- structurally distorted (100)-oriented cubic TaN with a bare surface, N atom (bonded to 2 C and Zr, and to Ta of the surface; N-C 1.47 to 1.48 Å, N-Zr 2.18 Å, N-surface Ta 2.34 Å) of intact adsorbed Zr(NEtMe)4, coverage 0.65 per nm²: r2SCAN ΔSCF on r2SCAN+rVV10 geometries (remark: not checked against measurements; the thin slab distorts; the surface is metastable, as it has a lower form; the slab is probably too thin, so it may be 0.4 eV off) initial-state part of the N 1s shift (relative to N bonded to 2 C and Zr in gaseous Zr(NEtMe)4, after adding the adsorbate-free surface's work function) 2.05 eV
- (111) face of TiN with a full O adlayer, one-third H-capped, occupying the positions of the missing next N layer, N atom (in C11H24HfN3, which has no bond to the surface; bonded to 2 C and Hf; one of 2 alike) of reacted HfCp(NMe2)3 (turned into C11H24HfN3 (with H from the slab, with no bond to the surface)), coverage 0.62 per nm²: r2SCAN ΔSCF on r2SCAN+rVV10 geometries (remark: its lab check passed, but had no case like this; an idealized termination; other products may be lower) initial-state contribution to the N 1s core-level shift relative to the substrate peak 0.94 eV